DFT results

With HSE06, we obtain for ordered Y2As0.5Sb0.5Bi in No. 10 a density of states within about 0.2 eV of the Fermi energy of 0.090 states/eV per atom.
Calculations on MoWTaC3 in No. 146 with LDA yield a density of states within about 0.2 eV of the Fermi energy of 0.446 states/eV per atom.